Computed values

According to r2SCAN on HSE06 geometries, Tc on Zn's site in wurtzite ZnO [P63mc] (charge +3, spin 1, about C3v symmetry, nucleus: Zn with 4 O at 1.90 to 2.24 Å, 3.11 Å from the atom with the most spin, mean of 3 alike) (remark: the isotropic part lacks core polarization) has an a_iso(⁶⁷Zn) of 8.54 MHz and a ⁶⁷Zn anisotropic hyperfine constant b (A∥ = a + 2b) of 0.38 MHz. According to r2SCAN on HSE06 geometries, Zn on Ga's site next to a vacancy of O in InGaZnO4 [P2/m] (Ga and Zn ordered in rows, charge 0, spin 1/2, on the O site with 2 Ga and 2 Zn at a mean 1.99 Å, about Cs symmetry, nucleus: Zn with 4 O at 1.97 to 2.21 Å, with the most spin, mean of 2 alike) (remark: this charge is never the stable one; the isotropic part lacks core polarization) has an a_iso(⁶⁷Zn) of 178 MHz and a ⁶⁷Zn anisotropic hyperfine constant b (A∥ = a + 2b) of 6.44 MHz.